c-Ge (Fd-3m) containing 1.4×10²¹ Be atoms per cm³ on lattice sites (3.12 at.%), periodic neutral impurities, r2SCAN lattice of the undoped host, spin-orbit coupling neglected, conduction band minimum taken at the L point by HSE06 on r2SCAN geometries (remark: not checked against measurements) → E_V − E_F 0.746 eV, distance of the Fermi level below the bottom of the conduction band 1.380 eV
GaSb (F-43m) at 6.25% Mg occupancy of the Ga site (1.1×10²¹ Mg atoms per cm³), neutral dopant repeated periodically, cell clamped at the dopant-free r2SCAN+rVV10 lattice, SO coupling ignored by TASK on r2SCAN geometries (remark: not checked against measurements) → Fermi energy below the valence band edge for jellium doping of the pure host to the same hole density 0.413 eV
Cd-site-doped CdTe (F-43m) with 2.3×10²⁰ Na atoms per cm³ (1.56% of that sublattice), neutral dopant repeated periodically, cell clamped at the dopant-free r2SCAN+rVV10 lattice, SO coupling ignored by r2SCAN (remark: not checked against measurements) → distance of the Fermi level below the top of the valence band when as many holes are added to the undoped host's rigid bands 0.081 eV, DOS at the Fermi level in the rigid-band approximation (undoped host, same hole density) 4.3e+21 per eV per cm³
InAlP2 in the P-4m2 structure with 6.25% substitution of Al by Be (6.8×10²⁰ cm⁻³), long-range-ordered alloy, regularly spaced neutral dopants, constrained to the pristine r2SCAN cell, no SO coupling by HSE06 on r2SCAN geometries (remark: not checked against measurements) → Fermi energy below the valence band edge for jellium doping of the pure host to the same hole density 0.233 eV
antimony-doped 2H-WSe2 (P63/mmc) at a doping level of 6.7×10²⁰ atoms/cm³ (2.08% Se-site substitution), periodically doped bulk layered solid, neutral dopants, cell held at the pristine r2SCAN+rVV10 size and shape, no spin-orbit interaction by TASK on r2SCAN+rVV10 geometries (remark: not checked against measurements; the sampled k-points may miss some valleys) → E_V − E_F 0.244 eV, distance of the Fermi level below the bottom of the conduction band 1.587 eV